Computed values

W5Mo4, (100) surface slab, ~9 Å thick, outermost W replaced by Co by BLYP → density of states within about 0.2 eV of the Fermi level 0.979 states/eV per atom